DFT results

CSi7 in P3m1, at 3 GPa by PET-OMat-S (machine-learned potential) → volume 17 Å³/atom
InAg in P3m1, +1.6% uniaxial strain along [0001] by DFT-PBE → mean Fermi velocity 9.243 10⁵ m/s
SrAl2ZrO6 in P4/mmm by DFT-PBEsol → volume 10 Å³/atom
HFeSe2 in Pnnm by DFT (LDA) → magnetic moment 0.2 μB/atom
NbTiSi4 in Amm2 by LAK (remark: doubtful: it includes the strain energy of another functional's geometry) → formation energy -0.4 eV/atom
Ni3Co3FeMn in Pmmm by DFT-PBE → computed band gap 0.0 eV
TaLaBa2O6 in C2/m, -2% biaxial strain in the (001) plane by DFT-PBEsol → longest distance from Ta to its first shell of neighbours 2.002 Å, strain normal to the (001) plane 2.092 %
tetragonal BaTiO3 in P4mm, +1.5% biaxial strain in the (001) plane by DFT-PBEsol → strain normal to the (001) plane -1.638 %